Calculated properties

r²SCAN+rVV10 gives the alpha-AsLiO6U(011) surface (#2) an EA (semi-local DFT) of 5.50 eV and an ionization potential (semilocal DFT) of 8.18 eV. r²SCAN+rVV10 gives K9HC13O(OH)8 (#1) a bulk modulus of 39 GPa. a learned potential, on slabs that it relaxed and DFT didn't gives CoLi2N (#164) an area-weighted surface energy of the Wulff shape (MLIP-relaxed slabs, no DFT relaxation) of 0.74 J/m^2, a percentage area of the dominant form in the equilibrium habit, from slabs optimised with a machine-learned interatomic potential and not DFT of 78 %, an equilibrium crystal shape (ECS) flatness (slabs relaxed by ML potential, not DFT) of 1, an elongation of the Wulff polyhedron based on surface slabs relaxed by a machine-learned force field instead of DFT of 2.71 and an equilibrium morphology sphericity (slabs optimised by ML potential, not by DFT) of 0.82. r2SCAN predicts that Ag4Au9 (Fm-3m) has a cell volume per atom of 18 Å³ per atom. r²SCAN+U gives KMnO9P3 (#188) a net magnetic moment μ of 0.0 μB/atom. r²SCAN+rVV10 gives Ge7SiO16 (Cmmm) an E_f of -2.0 eV/atom. r2SCAN predicts that a dilute Cu solute in Nb2MoCN2 (Amm2) has a ΔH_sol(Cu) of 2.67 eV, a solution enthalpy ΔH_sol of Cu at the solid solubility limit of 2.67 eV, a Cu impurity relaxation volume Ω_rel of -2.1 Å³ and a solution enthalpy difference (at saturation minus from the element) of 0.00 eV. HSE06 predicts that BiMg8O40RhSn14 (#6) has a net magnetic moment μ of 0.0 μB/atom. the study of doping limits (r²SCAN, against HSE06's band edges) gives Hf2N2Te (C2/c) an E_F − E_V at the p-type doping limit of -0.44 eV and a CBM energy minus n-type Fermi-level pinning energy of -0.06 eV. HSE06 gives sodium magnesium hydride (#194) a computed smallest direct gap of 4.31 eV. r²SCAN+rVV10 predicts that the Bi5FHfN4O19(001) surface (#1) (remark: from the mean of two unlike faces) has an ionization potential (semilocal DFT) of 8.28 eV and an EA (semi-local DFT) of 5.60 eV. r²SCAN+U gives HfK3Mn2O6 (#5) a bulk modulus of 96 GPa. r2SCAN predicts that Al2CuPd (#225) has a net magnetic moment μ of 0.0 μB/atom. r2SCAN gives Ga3InO6 (#8) a net magnetic moment μ of 0.0 μB/atom. r2SCAN gives BeAl35C26As (Cm) a computed E_g of 1.0 eV. r2SCAN predicts that Ac2InNiPd (#38) has a cell volume per atom of 27 Å³ per atom. r2SCAN gives NdAc7O8Te4 (P21/m) a ρ of 8.09 g/cm3 and a formation energy with respect to competing phases of 5 meV atom⁻¹. r²SCAN+rVV10 predicts that GeSbTe (#44) has an E_f of 0.0 eV/atom. HSE06 predicts that Ga4SSe3 (#156) has a computed smallest direct gap of 2.39 eV, a computed electronic band gap E_g with SOC included of 2.35 eV, a ρ of 4.24 g/cm3 and a formation energy with respect to competing phases of 9 meV atom⁻¹. r²SCAN+rVV10 gives the (110) surface of TlIn7P8 (F-43m) (remark: on the InP side of (110), S next to In, H to P) an energy barrier for H2S dissociation from the molecularly adsorbed state with the chosen functional of 0.20 eV, an E_TS for H2S dissociation with this run's functional of -0.68 eV and a final-state energy E_FS for H2S dissociation onto adjacent sites, with this calculation's XC functional of -0.90 eV. PBEsol gives the AlRe4Ta3(110) surface (#139) a surface energy per unit area of 3.7 J/m^2. RPBE predicts that Ir23La6Nd4 (#12) (slab: large) (remark: −0.66 eV and −1.03 eV on other faces) has an energy of nitrogen adsorption with the revised Perdew–Burke–Ernzerhof (RPBE) functional of -0.99 eV. r²SCAN+rVV10 predicts that Ba11Bi4Te5 (#9) has a ρ of 5.78 g/cm3, a formation energy with respect to competing phases of 57 meV atom⁻¹ and a cohesive energy per atom of 3.98 eV/atom. r2SCAN predicts that the (010) surface of Ga2S3 (Imm2) has a surface energy per unit area of 0.6 J/m^2.